Computed values

Ba₂SeS₆ (#2) | r2SCAN+rVV10 | dNN(S–S) 2.05 Å | shortest Se–S bond length 2.24 Å | shortest Ba–S bond length 3.14 Å
B2AsP (P-4m2) | DFT-HSE06 | computed Eg 1.80 eV